[HSE06] CuHg2AlTe4 (Pmn21), -3% uniaxial strain along [100]: energy at which optical absorption first reaches 10 per micrometre = 2.221 eV, reflectance (589 nm) = 31.91 %, index of refraction n for 589 nm light = 3.556, 589 nm extinction coefficient = 0.363, index of refraction n for 193 nm light = 1.849, 193 nm extinction coefficient = 2.300
[r2SCAN+rVV10] Ga3CoTi4 (P4/mmm): E_form = -0.46 eV/atom
[MACE-MPA-0 (machine-learned potential)] Ga4Pt5Mn (P4/mmm) (remark: without LO-TO splitting): highest Γ-point phonon frequency = 224 cm^-1
[r²SCAN] α-VSr2O4 (I4/mmm), -1.5% (001) biaxial strain: cell parameter a = 3.741 angstrom, unit-cell edge length c = 12.88 angstrom, calculated density = 5.344 g/cm^3, mean nearest-neighbour (NN) spacing = 2.099 angstrom, shortest Sr nearest-neighbour distance = 2.510 angstrom, d_max from Sr to its first coordination shell = 2.668 angstrom [observed: unstrained VSr2O4 (K2NiF4 type, I4/mmm): a = 3.837, c = 12.576 Å (powder, X-ray and neutron diffraction)]
[r2SCAN+rVV10] C10H10FeN4O10 (P-1), external pressure of 4.5 GPa: electron effective mass = 2.45 m0
[r²SCAN] SnPb3SeTe2S (Pmm2), Pmm2 atomic arrangement with 62% mixed pairs: energy per atom referenced to the Pmm2-ordered phase with 46% unlike pairs = 15.16 meV/atom
[r2SCAN+SOC] Al3AgNi2 (P3m1): DOS near EF (about ±0.2 eV) = 0.413 states/eV per atom
[GGA-PBEsol] Al3Ga4N4As3 (Imm2): average volume per atom = 15.0 Å³/atom
[MACE-MPA-0 (machine-learned potential)] In2PdRh (P4/mmm), P4/mmm atomic arrangement with 67% mixed pairs (remark: doubtful: it relaxed to a cell whose proportions differ from the given one's by over 8%): K0 = 122 GPa
[MACE-MPA-0 (machine-learned potential)] AgLa5S8 (I-4), -0.8% (100) biaxial strain: strain-induced change in total energy = 1.183 meV/atom, direction-averaged in-plane stress σip (positive for tension) = -1.029 GPa
[r²SCAN] SnGe11 (C222): DOS near EF (about ±0.4 eV) = 0.027 states/eV per atom
[r2SCAN+rVV10] Pt2Mo2Se5Te3 (P3m1): wavenumber of the lowest-lying optical phonon at the Brillouin zone centre (negative if imaginary) = 14.09 cm^-1
[PET-MAD-S 1.6 (machine-learned potential)] Li2Pt2Ga (Immm): wavenumber of the lowest-lying optical phonon at the Brillouin zone centre (negative if imaginary) = 60.20 cm^-1
[HSE06] HfPb2O4 (I4/mmm), in the unit cell of Ba2HfO4: mean nearest-neighbour (NN) spacing = 2.223 angstrom, average of the 9 shortest interatomic distances from the Pb site = 2.880 angstrom
[rVV10] VZr2HfTe8 (P2/m): average volume per atom = 30.2 Å³/atom
[GGA-PBEsol] NiPtZr2Si4 (Pm), -1.5% (100) biaxial strain: DOS near EF (about ±0.2 eV) = 0.515 states/eV per atom, strain-induced change in total energy = 5.051 meV/atom, direction-averaged in-plane stress σip (positive for tension) = -3.589 GPa
[r²SCAN] Ba2Ge2AsP3 (C2), -1.6% strain applied along the [001] axis: strain-induced change in total energy = 1.681 meV/atom, σ (uniaxial, tension positive) = -1.232 GPa
[optB86b-vdW] C5FeO5 (C2/c), external pressure of 8 GPa (remark: doubtful): hole eff. mass (directional harmonic avg.) = 3.068 m0
[GGA-PBEsol] Mg5SSeTe3 (R3m), +1.2% uniaxial strain along [1-100]: electron effective mass = 0.20 m0
[PBE0] C7H6N4O (P-1): calculated smallest direct gap = 3.707 eV
[HSE06] HfZr2Pt4Bi4 (I-42m), +3.38% shear strain between [100] and [001] (remark: doubtful: two programs disagree under PBEsol): calculated smallest direct gap = 1.054 eV
[GGA-PBEsol] Zr3TaNb8 (R3m): DOS near EF (about ±0.4 eV) = 1.425 states/eV per atom
[r2SCAN0] silver aluminium oxide (P6_3/mmc), under +4.5% shear between [0001] and [11-20] (remark: doubtful: the k-points may have missed a band edge, or a crossing of bands): calculated electronic band gap = 3.94 eV [observed: unstrained AgAlO2 (orthorhombic β, Pna21): band gap = 2.95 eV]
[BEEF-vdW] rocksalt yttrium(III) nitride (Fm-3m), -0.5% (111) biaxial strain: strain-induced change in total energy = 0.890 meV/atom, direction-averaged in-plane stress σip (positive for tension) = -1.841 GPa